First-principles data

Calculations on the aqueous cleavage of the Si-O bond of SiF3-OSi(OH)3 (a cluster model of SiO2) by water (helped by NH4⁺) (3 further explicit waters, etchant at 1 mol/L, associative path) with ωB97M-V/SMD//B3LYP-D4 (remark: this method missed its lab check) yield an electronic energy change from the isolated reactants to intermediate 3 (adduct) of -39.3 kJ mol⁻¹, an electronic energy ΔE of transition state 4 (Si–O bond rupture) referenced to the free reactants of -36.4 kJ mol⁻¹ and an Eel(product complex) − Eel(separated reactants) of -40.3 kJ mol⁻¹.